First-principles data

We ran r²SCAN-D4/SMD//B3LYP-D4 on the combined attack of HF and H₃O⁺ on an InCl₂(H₂O)-NHIn(OH)₂(H₂O) cluster representing InN with In–N bond rupture in aqueous medium (microsolvated by 3 additional H2O, c(preassociated etchant) = 1 mol/L, entering ligand first adds to the metal center) (remark: this method missed its lab check; a structure keeps a stray imaginary mode; includes the metal's uptake of water; the metal may hold too few waters; forms with a further bridge, which can be much lower, were left out) and found that its Gibbs energy ΔG of the post-reactive complex relative to the reactants at infinite separation (25 °C) is -142.0 kJ mol⁻¹.
When Mo diffusion along the coincidence interface of Cu(111) with β-Si3N4(0001) (matched at 9:1 surface cells, rotated by 0°, Si3N4 strained by -0.3% and -0.3%) is calculated with RPBE (remark: the same calculation in r2SCAN missed its lab check; an idealized interface), the migration barrier of the Mo_Cu–V_Cu complex in the [1̄01] direction is 0.94 eV, the migration barrier of the Mo_Cu–V_Cu complex in the [12̄1] direction is 0.94 eV, the migration activation energy Em of interstitial(cy) Mo parallel to [1̄01] is 1.73 eV and the migration activation energy Em of interstitial(cy) Mo parallel to [12̄1] is 1.73 eV.
We ran DFT-HSE06 on a Mn-on-Ge substitution (Mn_Ge) in rutile germanium dioxide (#136) (charge -1, spin 2, about D2h symmetry, nucleus: Mn with 6 O at 1.92 to 2.04 Å, part of the defect and with the most spin) and found that its integrated spin magnetization in the atom's Voronoi volume is 3.729 electrons, its s-orbital spin population in the atom's PAW sphere is 0.021 electrons, its net p-electron spin within the atom's projector augmented-wave sphere is 0.027 electrons and its d-projected spin magnetization within the atom's PAW sphere is 3.686 electrons.
We ran LAK on r²SCAN geometries on an O atom (bonded to 2 Ga and 1 Zn; 3.88 Å from the defect) at an O vacancy with one H 3.9 Å away (charge -1; as H on metal; the missing O was bonded to 2 Ga and 2 Zn; the metals nearest to the vacant site are Ga at 1.4 Å, Ga at 1.7 Å, Ga at 2.1 Å, Ga at 3.0 Å and Ga at 3.6 Å) in gallium zinc oxide (amorphous, 5 Ga per 1 Zn) (remark: such values missed their lab check; a learned potential made the glass; metals trap two of the electrons; the sign means little, as η is near 1) and found that its ¹⁷O quadrupole coupling C_Q (eQV_zz/h) is -3.86 MHz.